First-principles data

- AuAgTl2S2 (P-1): optB86b-vdW magnetic moment 0.00 μB/atom
- Cd4Ti2O (P-3m1): r²SCAN B_0 69 GPa
- Tc2MnCaO6 (P42/nmc): r²SCAN+U atomic volume 11.2 Å3/atom
- VNi4Be (P4/nmm): r²SCAN enthalpy of formation -0.29 eV per atom
- orthorhombic calcium hafnium oxide (Pnma): r²SCAN enthalpy of formation -3.65 eV per atom [experimental value: formation enthalpy = -433 kcal/mol (298 K)]
- OsLa3I3 (P21/m): r²SCAN+rVV10 magnetic moment 0.00 μB/atom
- GaZnSbTe (R3m): r²SCAN with spin-orbit coupling fraction of the CBM spin texture along a single axis (r2SCAN) 50 %, overall single-axis fraction of the CBM spin texture (r2SCAN) 50 %, valley splitting energy at the top of the valence band with the r2SCAN meta-GGA 0.000 meV
- GeReF8 (C2221): r²SCAN density 4.38 g/cm3, energy relative to competing phases 48 meV atom⁻¹, cohesive energy per atom 4.17 eV per atom